DFT results

Formula; Space group; System; Theory; Remark; Result
Ti2RuPdSb2; I-42d; -; r2SCAN meta-GGA; signs depend on the cell's orientation; "electronic contribution to the electro-optic coefficient r63 0.28 pm/V; electronic contribution to the electro-optic coefficient r41 0.28 pm/V"
Y2MgTe4; C2/m; 300 K; r2SCAN+rVV10; -; "frequency at 50% cumulative lattice thermal conductivity for 100 nm grains 47 cm⁻¹; frequency at 90% cumulative lattice thermal conductivity for 100 nm grains 109 cm⁻¹"
PbZnF6; R-3; -; r2SCAN meta-GGA; -; "vibrational free energy F_vib at T = 50 K 46 meV per atom; vibrational free energy F_vib at T = 100 K 43 meV per atom; vibrational free energy F_vib at T = 200 K 28 meV per atom; vibrational free energy F_vib at T = 298 K 4 meV per atom; vibrational free energy F_vib at T = 600 K -110 meV per atom; vibrational free energy F_vib at T = 1000 K -319 meV per atom"
Ca2Co3O8; P-1; 300 K; r2SCAN+U; -; "lattice heat conductivity 18 W m⁻¹ K⁻¹; lattice contribution to thermal conductivity in the isotopically pure limit 18 W m⁻¹ K⁻¹; polycrystalline lattice thermal conductivity (100 nm grain size) 10 W m⁻¹ K⁻¹; lattice heat diffusivity 6.5 mm²/s; constant-volume volumetric heat capacity ρc_v 2.69 MJ/(m³ K); heat-capacity-weighted anharmonic phonon linewidth as a percentage of frequency 0.74"
BeAlSiO4(OH); P21/c; -; r2SCAN meta-GGA; without LO-TO splitting; maximum zone-center phonon frequency (no LO-TO splitting) 3735 cm⁻¹
KGeON; Pca21; 300 K; r2SCAN meta-GGA; -; "median vg of heat-carrying phonons along the direction of lowest κ 1.8 km s⁻¹; median τ of heat-carrying phonons along the direction of lowest κ 8.1 ps"
ABW-type CsAlSiO4; -; -; r2SCAN meta-GGA; signs depend on the cell's orientation; "electronic contribution to the electro-optic coefficient r42 0.18 pm/V; electronic contribution to the electro-optic coefficient r23 0.18 pm/V; electronic contribution to the electro-optic coefficient r51 0.01 pm/V; electronic contribution to the electro-optic coefficient r33 -0.15 pm/V; electronic contribution to the electro-optic coefficient r13 0.01 pm/V"
Ti3O5; C2/m; -; r2SCAN+U; -; specific heat at constant volume at 298 K 0.669 J/g·K
Cu2Al2SeS3; C2; at 600 K; r2SCAN meta-GGA; -; "lattice heat conductivity 2.7 W m⁻¹ K⁻¹; lattice contribution to thermal conductivity in the isotopically pure limit 2.7 W m⁻¹ K⁻¹; polycrystalline lattice thermal conductivity (100 nm grain size) 1.5 W m⁻¹ K⁻¹; lattice heat diffusivity 1.3 mm²/s; constant-volume volumetric heat capacity ρc_v 2.09 MJ/(m³ K); heat-capacity-weighted anharmonic phonon linewidth as a percentage of frequency 5.7"
BaCaO2; Pnma; 300 K; r2SCAN meta-GGA; -; "cutoff frequency for 50% of the phonon heat transport 54 cm⁻¹; cutoff frequency for 90% of the phonon heat transport 244 cm⁻¹"
RbYbO2; R-3m; 600 K; r2SCAN meta-GGA; -; "cutoff frequency for 50% of the phonon heat transport 82 cm⁻¹; cutoff frequency for 90% of the phonon heat transport 154 cm⁻¹"
LaYS2F2; P4mm; -; r2SCAN meta-GGA; -; static k value 18
orthorhombic Tb2TiO5; -; -; r2SCAN meta-GGA; -; "pressure coefficient dω/dp of the highest optical phonon 4.1 cm-1/GPa; Grüneisen constant of the highest-frequency vibration 0.71; minimum phonon Gruneisen parameter with a low-frequency cutoff of 50 cm-1 -1.1; bulk modulus (K) 149 GPa"
Ba5Pt2O9; P321; 300 K; r2SCAN meta-GGA; -; "cutoff frequency for 50% of the phonon heat transport 35 cm⁻¹; cutoff frequency for 90% of the phonon heat transport 148 cm⁻¹"
Ba3Ga2N4; Pnna; -; r2SCAN meta-GGA; -; specific heat at constant volume at 298 K 0.314 J/g·K
TlBSe3; Cc; -; r2SCAN meta-GGA; signs depend on the cell's orientation; "r42 Pockels coefficient -0.93 pm/V; r23 Pockels coefficient 0.74 pm/V; r53 Pockels coefficient -0.23 pm/V; r21 Pockels coefficient -0.22 pm/V"